Ba2SrIn (P4mm), Cs substituting for Ba (12-fold site), 1 in 16
functional: GGA-PBEsol
energy of substitution: 0.46 eV

ScFeSi (P4/nmm), (100) surface, 5.8 Å film
functional: rMS-RPBEl
WF: 3.85 eV

SrAg2GaGe(100) slab (I4mm), film 6.7 angstroms in thickness
functional: HSE06 hybrid DFT
electronic DOS in a window of about ±0.2 eV centered on the Fermi energy: 0.426 states/eV per atom

ScTiCu4GaAl (P4/mmm), Sn substituting for Al, 1 in 4
functional: GAM
remark: doubtful: it includes the strain energy of another functional's geometry
energy of substitution: 0.29 eV

Sr3Bi2 (R-3c), neutral H interstitial, 30-atom cell, Bi-rich
functional: DFT-LDA
remark: doubtful: it includes the strain energy of another functional's geometry
formation energy E_f: 0.53 eV

Rb2ReI6(111) slab (Fm-3m), film 6.5 angstroms in thickness
functional: DFT-LDA
remark: not the ground state
magnetic moment per atom: 0.33 μB per atom

Au8Ge (I4/mmm), (110) surface, 6.2 Å film
functional: DFT-LDA
remark: doubtful: it includes the strain energy of another functional's geometry
surface energy σ: 1.63 J/m2

MgZnO2 (P63mc), neutral O vacancy (next to 1 Mg and 3 Zn), 32-atom cell
functional: GGA-PBEsol
calculated maximum gap around the Fermi energy: 1.348 eV
calculated energy gap between occupied and unoccupied states: 1.348 eV
expt.: Mg0.5Zn0.5O (alloy): band gap 4.5 eV (film)